DFT results

r²SCAN with HSE06 band edges predicts that an interstitial O atom in wurtzite aluminium nitride (remark: a lower state may be missing; the host's gap may be too narrow) has a transition level above valence band (+1/0) of 1.19 eV, a transition level below conduction band (+1/0) of 4.41 eV, a transition level above valence band (0/-2) of 3.35 eV and a transition level below conduction band (0/-2) of 2.25 eV. LC-ωPBE-D3(BJ)/SMD//B3LYP-D4 with no outer waters predicts that the complex-formation step [Fe(CN)(H2O)5]⁺ + CN⁻ → [Fe(CN)2(H2O)4] + H2O in aqueous medium (ligand, in any protonation state: cyanide) (remark: the same calculation in ωB97M-V/SMD missed its lab check; the method's mean absolute error on like measurements is 8.8 log units) has a log10 of the binding constant at 25 °C of 8.5. DFT (r2SCAN) predicts that Zn and Nb co-doped wurtzite GaN (4.17% and 2.08% of cation sites, respectively) (0 GPa, one Ga45Zn2NbN48 quasirandom supercell, spatially uniform +P to −P switching through P6_3/mmc) (remark: not checked against measurements) has a switching barrier of 447.6 meV per formula unit, an energy of the reversed state relative to the start, with the dopants left in place of 0.7 meV per formula unit and a spontaneous polarization (half the charge switched along c) of 132.4 μC/cm². DFT (r2SCAN) gives the 11 O atoms (those within 4 Å of the defect) at an O vacancy (charge 0; the missing O was bonded to 1 Ga and 3 Zn; nearest metals Zn at 2.1 Å, Zn at 2.1 Å, Zn at 2.5 Å, Ga at 2.6 Å and Ga at 3.1 Å) in amorphous 1:3:6 indium-gallium-zinc oxide (remark: not checked against measurements; a learned potential made the glass) a mean initial-state O 1s binding-energy shift (relative to the same atoms without the defect) of -0.05 eV.